With r2SCAN+rVV10, we obtain for the Nb$_{2}$AlC (0001)/Y$_{6}$WO$_{12}$ (11-20) interface (remark: this method failed a lab check: work of separation) an interface separation energy of 1.48 J/m2.

With r2SCAN+rVV10, we obtain for a W (110)/ZnO (11−20) stack (remark: this method failed a lab check: a work of adhesion's change between two substrates) a work of interfacial separation per unit area of 2.48 J/m2, a work of adhesion (limited to the metal's work of cohesion) of 2.48 J/m2 and a contact angle (CA) of 112 degrees.